monoclinic Sn2BiLiSe4 in P2/m, #10 was studied in r²SCAN+rVV10, where its Re(ε) at 633 nm equals 3.0 and its optical dielectric constant (imaginary part, 633 nm) equals 30. orthorhombic Nb4GeC2 in Cmcm, #63 was studied in r²SCAN, where its Re(ε) at 633 nm equals -0.68 and its optical dielectric constant (imaginary part, 633 nm) equals 26. Within r²SCAN, monoclinic Ga3RuY3 in C2/m, #12 is found to have a Re(ε) at 633 nm of 0.06 and an optical dielectric constant (imaginary part, 633 nm) of 17. rhombohedral Sb4As3 in R-3m, #166 was studied in r²SCAN+rVV10, where its Re(ε) at 633 nm equals 2.3 and its optical dielectric constant (imaginary part, 633 nm) equals 38. Within r²SCAN+rVV10, monoclinic NbTeSe4 in C2/c, #15 is found to have a Re(ε) at 633 nm of 9.0 and an optical dielectric constant (imaginary part, 633 nm) of 17. Within r²SCAN, cubic Co4ZnS8 in F-43m, #216 is found to have a Re(ε) at 633 nm of 7.3 and an optical dielectric constant (imaginary part, 633 nm) of 11. monoclinic Ga3Ir2Ca2 in C2/m, #12 was studied in r²SCAN, where its Re(ε) at 633 nm equals -4.4 and its optical dielectric constant (imaginary part, 633 nm) equals 15. Within r²SCAN+rVV10, orthorhombic RuSb2Te in Immm, #71 is found to have a Re(ε) at 633 nm of 22 and an optical dielectric constant (imaginary part, 633 nm) of 17. Within r²SCAN, monoclinic Cu3Pd7 in C2/m, #12 is found to have a Re(ε) at 633 nm of -13 and an optical dielectric constant (imaginary part, 633 nm) of 18. tetragonal Al2ScY in P4/mmm, #123 was studied in r²SCAN, where its Re(ε) at 633 nm equals -2.3 and its optical dielectric constant (imaginary part, 633 nm) equals 30. cubic Be4RuMn in F-43m, #216 was studied in r²SCAN, where its Re(ε) at 633 nm equals 13 and its optical dielectric constant (imaginary part, 633 nm) equals 24. Pt9In2Sb in P4/mmm was studied in r²SCAN, where its Re(ε) at 633 nm equals 5.3 and its optical dielectric constant (imaginary part, 633 nm) equals 45. Within r²SCAN, orthorhombic In6Y5 in Immm, #71 is found to have a Re(ε) at 633 nm of 2.3 and an optical dielectric constant (imaginary part, 633 nm) of 22. tetragonal ZnRh3Sr2Sb4 in P-4m2, #115 was studied in r²SCAN, where its Re(ε) at 633 nm equals -3.0 and its optical dielectric constant (imaginary part, 633 nm) equals 9.1. Within r²SCAN, orthorhombic CuPdY in Cmcm, #63 is found to have a Re(ε) at 633 nm of -5.1 and an optical dielectric constant (imaginary part, 633 nm) of 13. tetragonal AgCuSrSb2 in I-4m2, #119 was studied in r²SCAN+rVV10, where its Re(ε) at 633 nm equals 2.6 and its optical dielectric constant (imaginary part, 633 nm) equals 12.